DFT results

Calculations on tetragonal SnO2(100) covered by trigonal MgBr2(0001) with r2SCAN+rVV10 yield a W_sep of 0.234 J m⁻², a shortest film–substrate distance of 3.19 Å and a dipole-induced potential shift at the interface of -0.301 eV.

With r²SCAN, we obtain for MnCoGa in No. 164 a K0 of 129 GPa.

With r²SCAN, we obtain for AgPt/a-ZrO2 (remark: a learned potential made the glass) a separated-electrode WF of 4.33 eV and a work per unit area to separate the interface without relaxation of 0.889 J m⁻².

Calculations on CdSnP2 chalcopyrite with r2SCAN+rVV10 yield a formation enthalpy of -0.16 eV atom⁻¹. In the lab, CdSnP2 (I-42d) shows a formation enthalpy of -0.233 eV/atom.